Compound	Space group	Case	Functional	Remark	Fermi contact hyperfine parameter a of ¹¹⁵In [MHz]	b(¹¹⁵In) (A∥ = a + 2b) [MHz]
bixbyite In<sub>2</sub>O<sub>3</sub>	Ia-3	Rh<sub>In</sub>, charge +1, spin 1/2, on the In site with 6 O at a mean 2.18 Å, about Ci symmetry, nucleus: In with 6 O at 2.11 to 2.29 Å, 3.34 Å from the atom with the most spin, mean of 2 alike	PBEsol on HSE06 geometries	the isotropic part lacks core polarization	112	7.36
zinc-blende InP	F-43m	Si on P's site, charge 0, spin 1/2, about Cs symmetry, nucleus: In with 3 P at 2.54 to 2.56 Å and 1 Si at 2.65 Å, 2.65 Å from the atom with the most spin	r2SCAN on HSE06 geometries	sensitive to the k-mesh; rough, as it's sensitive to the k-mesh; the isotropic part lacks core polarization; in a test radical the isotropic part was over 25% off the all-electron value	-20.2	43.6